Q: What does optB88-vdW give for NbTi₅CN₅ (P3m1)?
A: The density of states within about 0.4 eV of the Fermi level is 0.386 states/eV per atom.

Q: What does r²SCAN+SOC give for Ge substituting for In in Ag3In (C2/m) (1 in 8) (remark: doubtful: it includes the strain energy of another functional's geometry)?
A: The substitution energy is 0.87 eV.

Task: estimate the rev-vdW-DF2 result for v_La⁰ in lanthanum titanium trioxide (LaTiO₃) (P1̄) (30-atom cell) (remark: doubtful: the average over energy may be far from the value at the Fermi level itself, and can even change the other way).
Answer: density of states within about 0.4 eV of the Fermi level 0.168 states/eV per atom

Q: What does HSE06 give for an Al₃CuRu₂(100) slab (Pmma) (10.4 Å film) (remark: doubtful: it includes the strain energy of another functional's geometry)?
A: The surface energy is 2.19 J/m².